Simulation summary

According to r2SCAN, substitutional Mg on the Zn site adjacent to an interstitial F atom in monoclinic ZnGaInO4 in P2/m (ordered alloy structure) (remark: Mg_Zn–F_i can rearrange into a lower defect) has a (0/-) level relative to the valence band maximum of 0.18 eV.
According to r2SCAN with HSE06 band edges, substitutional Li on the Be site in tetragonal BeMgSi2P4 in I-4 (remark: further charges may be stable) has a (0/-) level relative to the valence band maximum of 0.21 eV and a (0/-) level's depth below the conduction band minimum of 1.77 eV.